Simulation summary

NbAu4(001) surface in No. 139, 10.2 Å thick layer by PBEsol+DMFT → maximum long-time d-shell magnetic moment in the paramagnetic phase 0.113 μB, largest equal-time local magnetic moment of any d shell 1.764 μB, m*/m_band 1.087
Rh3S8 in No. 148 by optB88-vdW → N(E) within ~0.4 eV of EF 0.351 states/eV per atom
Zr3RuZn2(10-10) surface in No. 164, 4.0 Å thick layer by DFT (PBEsol) → calculated bandgap 0.0 eV
Hf3Ta2S2Se8 in No. 8, neutral Hf vacancy defect (Vac_{Hf}) (site 3 of 3), 30-atom simulation cell by HSE06+D3(BJ) → N(E) within ~0.4 eV of EF 0.160 states/eV per atom
MgCdHgTe3(010) surface in No. 8, 6.9 Å thick layer by DFT-LDA → IP 5.5 eV
Y2VIr3 in No. 166, neutral antisite Ir on the vanadium sublattice (Ir_{V}), 24-atom simulation cell by HSE06 hybrid DFT → N(E) within ~0.4 eV of EF 0.528 states/eV per atom
Cs2CuAuBr6 in I4/mmm, (100) surface, 11.3 Å film by DFT (PBEsol) → IP 5.8 eV
rock-salt GaTe in Fm-3m, B substituting for Te, 1 in 16 by r2SCAN+D3(BJ)-ATM+SOC → N(E) within ~0.4 eV of EF 0.350 states/eV per atom
Ca4GeSe5 in I4 by DFT (PBEsol) → mean atomic volume 25 Å³ per atom
Ti2AlC MAX phase in P63/mmc, Ru substituting for Al, 1 in 8 by DFT (PBEsol) → a 3.020 Å, unit-cell parameter c 13.60 Å, mean dopant–neighbour distance over the 12 closest atoms 2.909 Å, volume change per atom -1.461 %
ordered ZrTe0.25S0.25Se1.5 in No. 6 by DFT-LDA (remark: doubtful: it includes the strain energy of another functional's geometry) → formation energy -1.3 eV/atom
Cd5ZnS5Te in No. 8 by r2SCAN meta-GGA → a 15.46 Å, cell parameter along the b axis 4.172 Å, unit-cell parameter c 9.945 Å, β (conventional cell) 105.4 °
BaMnN3 in No. 63 by r2SCAN meta-GGA → mean atomic volume 15 Å³ per atom
MnFe2Ni(11-20) surface in No. 156, 6.1 Å thick layer by MACE-MPA-0 (machine-learned potential) → surface energy per unit area 2.5 J m-2
HfZr5C5 in No. 2, neutral C vacancy defect (Vac_{C}) (site 2 of 3), 33-atom simulation cell by HSE06 hybrid DFT → N(E) within ~0.4 eV of EF 0.250 states/eV per atom
BaPdGe3, thin (100)-oriented layer, around 9 angstroms thick, outermost palladium swapped out for rhodium by HSE06 hybrid DFT → vacuum work function 3.7 eV
double perovskite La2ZnPtO6 by vdW-DF (remark: doubtful: it includes the strain energy of another functional's geometry) → formation energy -2.4 eV/atom
Ag4CuAl3(110) surface in No. 10, 4.9 Å thick layer by HSEsol → vacuum work function 4.5 eV
AgInPtO4 in No. 74, Ni at the Ag position (Ni_{Ag}), site fraction 1/4 by r2SCAN meta-GGA → a 6.280 Å, cell parameter along the b axis 6.529 Å, unit-cell parameter c 9.010 Å, mean dopant–neighbour distance over the 4 closest atoms 2.091 Å, volume change per atom -2.206 %
CsSrSbBr6(11-20) surface in No. 149, 15.2 Å thick layer by HSE12 (remark: doubtful: the cells may differ in a second way, such as a distortion that only some of them made, so their differences needn't come from the stated change) → calculated bandgap 3.8 eV
L12 YTl3(111) surface, 5.4 Å thick layer by DFT-LDA (remark: doubtful: it includes the strain energy of another functional's geometry) → surface energy per unit area 0.8 J m-2
Ti3Ru(110) surface in No. 123, 6.4 Å thick layer by r2SCAN+SOC → surface energy per unit area 2.1 J m-2
NbSiC2 in Pmn21, (100) surface, 7.9 Å film by HSE06 hybrid DFT (remark: doubtful: it includes the strain energy of another functional's geometry) → surface energy per unit area 1.9 J m-2
RhAgP2O8 in No. 12, neutral P vacancy defect (Vac_{P}), 36-atom simulation cell by HSE06 hybrid DFT → N(E) within ~0.4 eV of EF 0.007 states/eV per atom, total spin moment per cell 1 μB, largest local magnetic moment (spin contribution) 0.782 μB
MgCu2SiS4 in No. 31 by r2SCAN meta-GGA → reciprocal of the direction-averaged inverse hole effective mass 0.920 m_0
MgZn3SSe3 in Cm, Sb substituting for Mg, 1 in 4 by AM05 (remark: doubtful: it includes the strain energy of another functional's geometry) → energy of substitution 3.9 eV
Fe3Al2Si3 in No. 2, S at the Si position (S_{Si}) (11-fold site), site fraction 1/12 by TASK (remark: doubtful) → total spin moment per cell 2 μB, largest local magnetic moment (spin contribution) 0.993 μB
Cu in C2/m, Fe substituting for Cu (site 1 of 2), 1 in 27 by r2SCAN+rVV10 → N(E) within ~0.4 eV of EF 0.337 states/eV per atom, near-EF spin polarization -19.33 %, total spin moment per cell 2.84 μB, largest local magnetic moment (spin contribution) 2.984 μB
HgSbP(11-20) surface in No. 156, 5.8 Å thick layer by r2SCAN meta-GGA → surface energy per unit area 0.3 J m-2
L12 Fe3Ge, Hf at the Fe position (Hf_{Fe}), site fraction 1/24 by r2SCAN meta-GGA → a 3.695 Å, mean dopant–neighbour distance over the 12 closest atoms 2.708 Å, volume change per atom 2.418 %
ScOI, S at the O position (S_{O}) (site 2 of 2) in a sheet, site fraction 1/8 by r2SCAN+D3(BJ)-ATM (remark: doubtful) → IP 6.1 eV
MgPb2Sn2Se5(100) surface in No. 44, 8.3 Å thick layer by BLYP (remark: doubtful: it includes the strain energy of another functional's geometry) → surface energy per unit area 0.1 J m-2